Computed values

amorphous Zr50Nb29Ta21
functional: DFT (r2SCAN)
remark: a learned potential made the glass; some cells are partly ordered
electrical resistivity at room temperature from the Kubo-Greenwood formula: 131 μΩ-cm

amorphous In75Sn15Ga10 oxide
functional: r2SCAN+rVV10
remark: a learned potential made the glass; this method failed its lab check; its conductivities tend to be low
Allen–Feldman (AF) thermal conductivity at room temperature: 0.810 W/m-K
thermal diffusivity (300 K): 0.323 mm²/s

45.5La2O3·33Al2O3·21.4SiO2 glass
functional: DFT (r2SCAN)
remark: a learned potential made the glass
form. energy: -3.419 eV per atom

71SnO2·29HfO2 glass
functional: r2SCAN+rVV10
remark: a learned potential made the glass; this method failed its lab check; its conductivities tend to be low
Allen-Feldman thermal conductivity at 100 K: 0.417 W/m-K
Allen-Feldman thermal conductivity at 150 K: 0.566 W/m-K
Allen-Feldman thermal conductivity at 200 K: 0.675 W/m-K
Allen-Feldman thermal conductivity at 250 K: 0.754 W/m-K
Allen-Feldman thermal conductivity at 400 K: 0.881 W/m-K
Allen-Feldman thermal conductivity at 500 K: 0.920 W/m-K